First-principles data

r2SCAN on HSE06 geometries run on ZrSiO4 [I41/amd], N on O's site next to P on Si's site, charge -1, spin 1/2, about C1 symmetry (remark: this charge is never the stable one) finished: total net spin on nitrogen atoms = 0.00 electrons, total net spin on oxygen atoms = 0.19 electrons, total net spin on phosphorus atoms = 0.01 electrons, total net spin on silicon atoms = 0.02 electrons, total net spin on zirconium atoms = 0.78 electrons
PBEsol on HSE06 geometries run on β-Si3N4 [P63/m, no. 176], substitutional Rh on the Si site, q = -1, S = 1, approximate C1 symmetry finished: total net spin on nitrogen atoms = 0.74 electrons, total net spin on rhodium atoms = 1.12 electrons, total net spin on silicon atoms = 0.14 electrons